First-principles data

compound, symmetry, method, calculated band gap [eV]
Zn4Cs2Rb2AsP3, Cm, HLE16, 1.54
Li2SrO2, P-3m1, HSE06, 5.83